Simulation summary

crystal	case	method	remark	initial-state Ga 1s binding energy relative to the average for gallium in the defect-free film [eV]	initial-state Ga 1s core-level binding energy shift relative to the same atom in the defect-free structure [eV]
amorphous InGaZnO4 of low density (5.53 g/cm³)	Ga atom (bonded to 4 O; to 5 O without the defect; 2.80 Å from the defect) at an O vacancy holding two H (charge +2; as one H on metal and a hydroxyl; the missing O was bonded to 1 Ga and 2 Zn; nearest metals Ga at 2.1 Å, Zn at 2.2 Å, Zn at 2.5 Å, Zn at 3.3 Å and Ga at 3.9 Å)	r2SCAN	not checked against measurements; a learned potential made the glass; without the cell's charged background, about 0.2 eV higher per unit of positive charge; with the core hole its sign may differ	0.17	0.39